formula & space group & case & functional & remark & net magnetic moment μ [μB/atom] \\
\hline
Mo2Fe & Fmmm & (001) surface, 6.4 Å film & PBE & - & 0.8 \\
MoNiSi & F$\bar{4}$3m, cubic & - & BLYP & - & 0.4 \\
D022 VAl$_{3}$ & - & (100) surface, 3.7 Å thick layer & PBEsol & - & 0.4 \\
Sr$_{2}$RuNbO$_{6}$ & I4/m, tetragonal & (100) surface, 11.1 Å thick layer & RPBE & - & 0.1 \\
H$_{2}$CoO$_{2}$ & P$\bar{3}$m1, trigonal & - & rev-vdW-DF2 & - & 0.6 \\
Mn$_{2}$PdNi & - & slab cut parallel to the (110) plane, ≈8-Å-thick layer with the outermost Mn substituted by V, indices in the ordered crystal's lattice basis & PBE & - & 1.6 \\
B2 CoFe & - & (110) surface, 7.9 Å thick layer & vdW-DF & - & 2.3 \\
MnNiTe$_{2}$ & R$\bar{3}$m, rhombohedral & (11$\bar{2}$0) surface, 3.8 Å thick layer & LDA & doubtful & 0.8 \\
Fe$_{3}$Sn & P6$_{3}$/mmc, hexagonal & (0001) surface, 4.3 Å thick layer & r2SCAN & - & 2.0 \\
VO$_{2}$ & Pnma, orthorhombic & (010) surface, 5.7 Å thick layer & PBEsol & - & 0.3 \\
CoPd$_{2}$Ni & Pmm2, orthorhombic & (110) surface, 6.4 Å thick layer & WC & - & 0.9 \\
alpha-Fe & - & (001) surface, 7.0 Å thick layer & PBEsol & - & 2.6 \\